* hydroxylated ($\bar{1}$11) surface of monoclinic HfO$_2$ with 2.3 terminal and 2.3 bridging OH groups per nm², C atom (in C6H18N3Sn; bonded to 3 H and N; one of 6 alike) of the adsorbed product of the step O-H* + Sn(NMe2)4 → O-Sn(NMe2)3* + HNMe2, surface coverage 0.76 nm⁻²: HSE06 ΔSCF on r²SCAN+rVV10 geometries (remark: its lab check passed, but had no case like this; the product may have lower forms) C 1s binding energy (referenced to the vacuum level of the adsorbate-free surface, calibrated to one measured line) 290.43 eV